Computed values

We ran SevenNet-l3i5 (machine-learned potential) on MgCdZn2O4 (space group No. 156) and found that its second-order elastic constant C44 is 25.98 GPa.

We ran SevenNet-l3i5 (machine-learned potential) on CuScHfTiO6 (space group No. 146) (remark: without LO-TO splitting) and found that its top zone-centre optical mode is 633 cm^-1.

We ran WC on CdZnGe2O6 (space group No. 146) and found that its average volume per atom is 10.7 Å³/atom.

When Cs2IBr (space group No. 123) is calculated with PBE, the theoretical bandgap energy is 3.66 eV.

We ran PET-MAD-S 1.6+D3(BJ) (machine-learned potential) on In5GaP2Sb4 (space group No. 8) (under biaxial strain of -2% in the (001) plane) and found that its average volume per atom is 29.4 Å³/atom.

When YAg3C (space group No. 221) is calculated with PBEsol, the density of states N(E) averaged over approximately E_F ± 0.2 eV is 0.751 states/eV per atom.

When SrSc2TiO6 (space group No. 123) is calculated with PBEsol, the average volume per atom is 12.4 Å³/atom.

We ran WC on Ru4Ir3 (space group P3m1) and found that its density of states N(E) averaged over approximately E_F ± 0.4 eV is 0.875 states/eV per atom.